First-principles data

r2SCAN+rVV10 gives Rb2ScHfO3N [Pmm2] a ρ_calc of 6.36 g/cm³, an energy above the lowest-energy combination of other phases of 65 meV/atom and an E_coh of 5.80 eV atom⁻¹.
r2SCAN+rVV10 gives AgCuAl2O4 [C2/c] a ρ_calc of 5.80 g/cm³ and an E_coh of 5.54 eV atom⁻¹.
r2SCAN predicts that Co10GeNi2Ta3 [#69] has a ρ_calc of 11.76 g/cm³, an energy above the lowest-energy combination of other phases of 126 meV/atom, an E_coh of 5.33 eV atom⁻¹ and a Fermi-level density of states of 0.66 per eV per atom.
PBEsol gives Pd5Ra [#191] a ρ_calc of 10.99 g/cm³, an energy above the lowest-energy combination of other phases of -4 meV/atom and a Fermi-level density of states of 0.98 per eV per atom.
r2SCAN+rVV10 predicts that GeH6Li2O6 [#147] has a ρ_calc of 2.93 g/cm³, an energy above the lowest-energy combination of other phases of 5 meV/atom and an E_coh of 4.07 eV atom⁻¹.
r2SCAN predicts that AgBa3CrN3 [#176] has a ρ_calc of 5.41 g/cm³, an energy above the lowest-energy combination of other phases of 66 meV/atom, an E_coh of 4.15 eV atom⁻¹ and a Fermi-level density of states of 0.31 per eV per atom.
r2SCAN+rVV10 predicts that Mg2CdN2 [R-3m] has a ρ_calc of 4.30 g/cm³ and an E_coh of 3.42 eV atom⁻¹.
PBEsol gives B4BiHf3Hg [#156] a ρ_calc of 12.73 g/cm³, an energy above the lowest-energy combination of other phases of 58 meV/atom and a Fermi-level density of states of 0.43 per eV per atom.
r2SCAN+rVV10 gives InMo3S2Se [#6] a ρ_calc of 6.26 g/cm³, an energy above the lowest-energy combination of other phases of 45 meV/atom and an E_coh of 4.78 eV atom⁻¹.
r2SCAN gives C2Nb2Zr [#166] a ρ_calc of 7.29 g/cm³, an energy above the lowest-energy combination of other phases of 21 meV/atom, an E_coh of 7.49 eV atom⁻¹ and a Fermi-level density of states of 0.26 per eV per atom.
r2SCAN predicts that LiMg6Ni [#139] has a ρ_calc of 2.32 g/cm³, an energy above the lowest-energy combination of other phases of 22 meV/atom, an E_coh of 2.11 eV atom⁻¹ and a Fermi-level density of states of 0.33 per eV per atom.
r2SCAN predicts that AlCaPt [#62] has a ρ_calc of 7.29 g/cm³, an energy above the lowest-energy combination of other phases of -17 meV/atom, an E_coh of 4.82 eV atom⁻¹ and a Fermi-level density of states of 0.42 per eV per atom.
PBEsol predicts that As2GeTe5 [#62] has a ρ_calc of 4.88 g/cm³, an energy above the lowest-energy combination of other phases of 79 meV/atom and a Fermi-level density of states of 0.11 per eV per atom.
r2SCAN predicts that AlFO5Ti2 [#87] has a ρ_calc of 3.69 g/cm³, an energy above the lowest-energy combination of other phases of 52 meV/atom and an E_coh of 6.47 eV atom⁻¹.
r2SCAN gives Ge2O10Zr3 [#88] a ρ_calc of 5.97 g/cm³, an energy above the lowest-energy combination of other phases of 9 meV/atom and an E_coh of 6.53 eV atom⁻¹.
r2SCAN gives KO9RbSi4 [#2] a ρ_calc of 2.37 g/cm³, an energy above the lowest-energy combination of other phases of 22 meV/atom and an E_coh of 5.87 eV atom⁻¹.